Computed values

Within r²SCAN, an O atom (bonded to 1 In, 2 Ga and 1 Zn; 3.15 Å from the defect) at interstitial H (charge -1; as H on metal; nearest metals Ga at 1.6 Å, Zn at 2.5 Å, Zn at 2.8 Å, Ga at 3.1 Å and Ga at 3.2 Å) in a-InGaZnO₄ (cooling rate 270 K/ps) (remark: not checked against measurements; a learned potential made the glass; usually not the lowest form at this charge; without the cell's charged background, about 0.2 eV higher per unit of positive charge; with the core hole its sign may differ) is found to have an initial-state O 1s binding-energy shift (relative to its element's mean in the defect-free film) of 0.57 eV and an initial-state O 1s binding-energy shift (relative to the same atom without the defect) of -0.15 eV.